GaMe3 adsorbed on fluorinated α-Al2O3(0001), with 5.1 terminal F and 5.1 bridging F per nm², coverage 0.73 per nm², reacted: split into GaC2H6 (on F) and CH3 (on Al), 1 Ga-C bond opened by r2SCAN+rVV10 (remark: not checked against measurements; other products may be lower) => reactive adsorption energy from the gas (negative if exothermic) -1.85 eV